First-principles data

We ran r2SCAN on cubic AuZnAl in F-43m and found that its bulk modulus is 107 GPa. When rhombohedral Sc7PtSb3Te3 in R3 is calculated with r2SCAN, the bulk modulus is 66 GPa. When trigonal LiHf2N3 in P-3m1 is calculated with PBEsol, the bulk modulus is 147 GPa. When a (10-11) slab of hexagonal GeSi3C4 in P63mc is calculated with r²SCAN+rVV10 (remark: may be polar), the surface energy is 3.41 J/m². When monoclinic Cu4Ga3AlTe8 in C2 is calculated with r²SCAN+rVV10, the density is 5.82 g/cm³, the energy above competing phases is 0 meV/atom and the cohesive energy is 3.43 eV/atom. When GdSn2V8SbO28 in P-1 is calculated with r2SCAN, the bulk modulus is 65 GPa. When inverse perovskite Sr3SnO is calculated with the study of doping limits (r²SCAN+rVV10, against HSE06's band edges), the n-type doping limit below the conduction-band bottom is -0.63 eV and the p-type doping limit above the valence-band top is -1.27 eV. When NiRh3SbO8 in R-3m is calculated with r²SCAN+U, the net moment is 0.00 μB per atom. When orthorhombic TlLuZnS3 in Cmcm is calculated with r2SCAN, the bulk modulus is 35 GPa. We ran r2SCAN on triclinic HgIn31O48 in P-1 and found that its volume is 13.2 Å³ per atom. When tetragonal AlSb (aluminum antimonide) in P42/mnm is calculated with HSE06 with spin-orbit coupling, the calculated band gap is 1.13 eV. In experiments on AlSb (F-43m), the band gap is 1.58 eV (indirect). When orthorhombic ZrSnO4 in P21212 is calculated with PBEsol, the volume is 12.0 Å³ per atom. When cristobalite-type boron arsenate is calculated with r2SCAN, the density is 3.63 g/cm³, the energy above competing phases is -60 meV/atom and the cohesive energy is 5.23 eV/atom. Experimentally, it has a density of 3.64 g/cm³. When hexagonal BaRu2Ga9 in P6/mmm is calculated with r2SCAN, the energy of formation is -0.39 eV per atom. When cubic Ba3Rh4Zn4 in I-43m is calculated with r2SCAN, the volume is 22.2 Å³ per atom. When a (11-20) slab of hexagonal InGaS3 in P61 is calculated with r2SCAN, the ionization potential is 6.43 eV. When monoclinic TiNb2S9 in P21/m is calculated with r²SCAN+rVV10, the bulk modulus is 46 GPa. When orthorhombic Cd5(SH)S4Br in Pmn21 is calculated with HSE06+D3, the energy of formation is -0.69 eV per atom. We ran r²SCAN+U on tetragonal MoB2O4 in I-42d and found that its volume is 10.1 Å³ per atom. When trigonal AgGaP2S6 in P-31c is calculated with r²SCAN+rVV10, the barrier to sliding is 1.28 meV/Å². We ran r2SCAN on triclinic GdCd11O7NS4 in P1 and found that its density is 5.99 g/cm³, its energy above competing phases is 172 meV/atom and its cohesive energy is 3.24 eV/atom. When triclinic Ca4NiHf3O12 in P-1 is calculated with r²SCAN+U, the net moment is 0.00 μB per atom. We ran r2SCAN on rhombohedral MnCo7As24 in R-3 and found that its shear modulus is 85 GPa and its Young's modulus is 205 GPa. When tetragonal MgCoPt2 in I4/mmm is calculated with r2SCAN, the volume is 14.4 Å³ per atom.